First-principles data

Ge dangling bond (backed by three O) with P in place of the Ge near the interface of GeO2 on Ge(001), 3.6 Å into the a-GeO2 from interface 2 by r2SCAN (remark: one site in one model; shallow levels aren't counted) → single stable charge state over the full range of E_F in the Ge gap 0.00 e
oxygen vacancy near the SiO2/Ge(001) interface, site in the amorphous SiO2 film, 1.7 Å off interface 2, CN = 2 (Si) by HSE06 (remark: one site in one model; shallow levels aren't counted) → single stable charge state over the full range of E_F in the Ge gap 0.00 e